Calculated properties

We ran GGA-PBE on ordered YSc₀.₅Ga₀.₅N₂ in R3̄m (lattice parameters set to Y₂ScInN₄ values) and found that its calculated band gap E_g is 0.7 eV.

We ran rVV10 on Ge₂Au₂Te₅ in P3̄m1 (0% unlike-species pairs, P3̄m1 ordering) and found that its theoretical density is 7.934 g/cm3, its mean nearest-neighbour (NN) spacing is 2.919 Å, its lattice parameter along the a axis is 4.231 Å and its c-axis length is 31.79 Å.

We ran GGA-PBEsol on ordered W₀.₇₅Mo₀.₂₅O₃ in P4mm (+1.5% equibiaxial strain in (001), other strain components zero) and found that its mean in-plane stress σ_∥ (positive = tensile) is 7.651 GPa.

We ran revPBE on MgY₂NiAu in Cmmm and found that its atomic volume is 23 Å3/atom.

When ScAlAs₂ in P4/mmm is calculated with r²SCAN+rVV10, the ⟨v_F⟩ is 6.464 10⁵ m/s.

We ran GGA-PBEsol on TaNbN2 in P-6m2 (+2.4% biaxial strain in the (10-10) plane) and found that its density of electronic states g(E) within roughly 0.2 eV on either side of the Fermi level is 0.187 states/eV per atom, its ⟨v_F⟩ is 4.165 10⁵ m/s, its strain energy E_s is 24.40 meV per atom and its mean in-plane stress σ_∥ (positive = tensile) is 15.61 GPa.

When Ga2SeS in P-6m2 (+1% uniaxial strain along [1-100]) is calculated with revPBE+D3(BJ), the harmonic average of the effective mass of holes over crystal directions is 0.310 m0.

When InAs in Pa3̄ is calculated with r2SCAN meta-GGA, the G_VRH is 31.05 GPa, the modulus of elasticity (Hill average) is 78.67 GPa, the single-crystal elastic constant C11 is 97.04 GPa, the single-crystal elastic constant C12 is 35.82 GPa, the single-crystal elastic constant C44 is 31.35 GPa and the isotropic Poisson ratio (VRH) is 0.267. In experiments on InAs (F-43m), the shear modulus is 28 GPa, the Young's modulus is 74 GPa and the Poisson's ratio is 0.3.

When Fe₂CoPd in P4/mmm is calculated with GGA-PBE, the net magnetization is 1.9 μ_B/atom.

We ran CHGNet 0.3.0 (machine-learned potential) on ScFeGe in P6̄2m (+1.6% [0001] uniaxial strain) and found that its atomic volume is 16 Å3/atom.

When TaCuBr₂F in Pmmm is calculated with PET-OMat-S (machine-learned potential) (remark: without LO-TO splitting), the highest phonon wavenumber at q = 0 (without LO–TO splitting) is 480 cm⁻¹.

We ran GGA-PBEsol on ordered Ba₀.₅Sr₀.₅HfO₃ in Pmm2 and found that its atomic volume is 14 Å3/atom.